Calculated properties

compound & case & method & remark & ¹⁷O quadrupolar coupling constant C_Q [MHz] \\
\hline
amorphous InGaZnO4 (cooled at 270 K/ps) & O atom (bonded to 1 In, 2 Ga and 1 Zn; 2.83 Å from the defect) at an O vacancy holding one H (charge -1; as H on metal; the missing O was bonded to 2 In, 1 Ga and 1 Zn; nearest metals In at 1.9 Å, Ga at 1.9 Å, Zn at 2.0 Å, In at 2.7 Å and Ga at 3.6 Å) & HSE06 on r2SCAN geometries & such values missed their lab check; a learned potential made the glass; it may ionize in a larger cell; metals trap two of the electrons, and in HSE06 such forms are almost never as stable as charge +1 & 2.06 \\